Calculated properties

Q: What does DFT-LDA give for the rubidium potassium niobium oxide RbKNb₂O₆ (Amm2, no. 38) (SL with (m, n) = (1, 1)) (remark: doubtful: it includes the strain energy of another functional's geometry)?
A: The energy of formation is -2.89 eV/atom.

Q: What does SOGGA give for TaNbRu2Co2Al2 (P-4m2) (2 + 2 superlattice)?
A: The volume is 13.6 Å³/atom.

Q: What does OFR2 give for Al₂AsP (P6̄m2, no. 187) (SL with (m, n) = (1, 1))?
A: The volume is 17.0 Å³/atom.

Q: What does WC give for Nb4Pt (R-3m)?
A: The density of states within about 0.4 eV of the Fermi level is 1.040 states/eV per atom.

Task: estimate the DFT (PBEsol) result for the rubidium copper carbide RbCuC₂ (P4₂/mmc, no. 131).
Answer: onset of strong absorption (10 per μm) 2.249 eV, reflectance at 589 nm 20.24 %, refractive index at 589 nm 2.620, extinction coefficient at 589 nm 0.186, refractive index at 193 nm 1.562 and extinction coefficient at 193 nm 0.526

Q: What does DFT (PBEsol) give for intermetallic Mo₄Rh₂CoNi (Pmm2, no. 25) (SL with (m, n) = (1, 1))?
A: The energy of formation is -0.12 eV/atom.

Q: What does DFT (PBEsol) give for Ti2CoRhCu2 (Amm2) (1 + 1 superlattice)?
A: The density of states within about 0.4 eV of the Fermi level is 0.512 states/eV per atom.

Q: What does SevenNet-l3i5 (machine-learned potential) give for NaLiTa2O6 (R3) (2 + 2 superlattice)?
A: The volume is 11.7 Å³/atom.

Q: What does r²SCAN+rVV10 give for the niobium sulfide NbS₂ (R3̄m, no. 166)?
A: The calculated band gap is 0.00 eV.
Experiment gives NbS2 (2H, P63/mmc) a band gap of 0 eV (a metal, no gap).

Q: What does DFT (PBEsol) give for intermetallic Au₂In₃ (P3̄m1, no. 164)?
A: The calculated band gap is 0.00 eV.

Q: What does r²SCAN+D3(BJ) give for a two-dimensional structure of SnAsSe₃ (bilayer, parallel stacking, Se above subsurface Se)?
A: The work function is 5.13 eV.

Task: estimate the DFT (PBEsol) result for CoNiPdInSb (Pmm2, no. 25) (SL with (m, n) = (1, 1)).
Answer: energy of formation -0.18 eV/atom

Task: estimate the DFT (PBEsol) result for Hf₂Ti₂Te₃Se₃ (Pm, no. 6) (SL with (m, n) = (1, 1)).
Answer: mean distance from Te to its 3 nearest neighbours 2.782 Å and mean distance from Se to its 3 nearest neighbours 2.617 Å

Q: What does TM give for the chromium molybdenum boride CrMoB (P4/mbm, no. 127) (SL with (m, n) = (1, 1)) (remark: doubtful: it includes the strain energy of another functional's geometry)?
A: The energy of formation is -0.36 eV/atom.

Task: estimate the DFT (PBEsol) result for InGa₃N₂As₂ (P4̄m2, no. 115).
Answer: density of states within about 0.4 eV of the Fermi level 0.088 states/eV per atom

Q: What does DFT (PBEsol) give for intermetallic MgCo₂Zn₃Sn₂ (P3m1, no. 156)?
A: The density of states within about 0.4 eV of the Fermi level is 0.489 states/eV per atom.

Q: What does TPSS give for delafossite CuGaO₂ (R3̄m, no. 166) (remark: doubtful: it includes the strain energy of another functional's geometry)?
A: The energy of formation is -1.35 eV/atom.

Q: What does DFT (r2SCAN) give for Hf₂CSe (R3m, no. 160)?
A: The energy of formation is -1.32 eV/atom.

Task: estimate the SevenNet-l3i5 (machine-learned potential) result for intermetallic HfTiIr₂ (P4/mmm, no. 123) (SL with (m, n) = (1, 1)).
Answer: energy of formation -0.89 eV/atom

Task: estimate the MACE-MPA-0 (machine-learned potential) result for intermetallic Ti₂Cu₅Ni₅ (Pmmm, no. 47) (SL with (m, n) = (1, 1)).
Answer: shear modulus (Hill average) 65.72 GPa, Young's modulus (Hill average) 173.0 GPa, Poisson's ratio (Hill average) 0.316, longitudinal speed of sound in a polycrystal 5.498 km/s, transverse speed of sound in a polycrystal 2.849 km/s and elastic Debye temperature 413.8 K

Q: What does DFT (r2SCAN) give for the hafnium zirconium titanium germanide HfZrTi₂Ge₂ (P4mm, no. 99) (SL with (m, n) = (1, 1))?
A: The volume is 17.9 Å³/atom.

Q: What does PET-OMAD-S (machine-learned potential) give for the rhenium aluminum gallium silicide Re₂AlGaSi₂ (P2₁/m, no. 11) (SL with (m, n) = (2, 2))?
A: The bulk modulus is 202 GPa.

Task: estimate the HISS+SOC result for a two-dimensional structure of LuOBr (parallel bilayer, Br-on-Br stacking).
Answer: calculated band gap 5.40 eV

Q: What does BEEF-vdW give for Mo2RhCo (P4/mmm)?
A: The density of states within about 0.4 eV of the Fermi level is 0.822 states/eV per atom.

Task: estimate the PET-MAD-S 1.6 (machine-learned potential) result for AgGa₃As₂Se₂ (P4̄m2, no. 115).
Answer: shear modulus (Hill average) 27.16 GPa, Young's modulus (Hill average) 70.45 GPa, elastic constant C11 102.8 GPa, elastic constant C12 23.18 GPa, elastic constant C13 44.65 GPa and elastic constant C33 89.81 GPa

Task: estimate the hybrid DFT (HSE06) result for the strontium calcium silver arsenide SrCaAg₂As₂ (P3̄m1, no. 164).
Answer: hole mass (harmonic mean over directions) 0.063 m_e

Task: estimate the DFT (PBEsol) result for the cesium sodium zinc arsenide CsNaZn₂As₂ (P4mm, no. 99).
Answer: energy of formation -0.39 eV/atom

Q: What does DFT (PBEsol) give for the rhenium molybdenum boride ReMoB₂ (I4̄m2, no. 119) (SL with (m, n) = (1, 1))?
A: The density of states within about 0.4 eV of the Fermi level is 0.452 states/eV per atom.

Q: What does r²SCANh give for zinc-blende HgSe (F-43m)?
A: The calculated band gap is 0.00 eV.
Experiment gives it a band gap of 0.0 eV (zero-gap material).

Task: estimate the MACE-MPA-0 (machine-learned potential) result for Pd3Cu2 (R-3m).
Answer: volume 14.2 Å³/atom

Task: estimate the DFT (r2SCAN) result for intermetallic Zr₃Ta₃Ir₂ (R32, no. 155).
Answer: volume 18.3 Å³/atom

Q: What does hybrid DFT (HSE06) give for CdSiAsP (I212121) (1 + 1 superlattice)?
A: The mean distance from As to its 4 nearest neighbours is 2.490 Å.